Computed values

We ran r2SCAN on Cu3Mo2O10 (P21/c) and found that its mean electron mass is 2.90 m_e.
When Cs2GeH4 (P21/m) is calculated with r2SCAN+rVV10, the mean electron mass is 0.91 m_e.
We ran r2SCAN+rVV10 on IrRbSe2 (P-3m1) and found that its mean electron mass is 0.39 m_e.
We ran r2SCAN+U on manganese aluminate (MnAl2O4) (Imma) and found that its mean electron mass is 0.38 m_e.
When Ti2OF5 (P3221) is calculated with r2SCAN+U, the mean electron mass is 2.60 m_e.
We ran r2SCAN on CdNaKO2 (C2/m) and found that its mean electron mass is 0.40 m_e.
When VPaAgS4 (Imma) is calculated with r2SCAN, the mean electron mass is 5.40 m_e.
When CsGa3S5 (P21/c) is calculated with r2SCAN+rVV10, the mean electron mass is 0.41 m_e.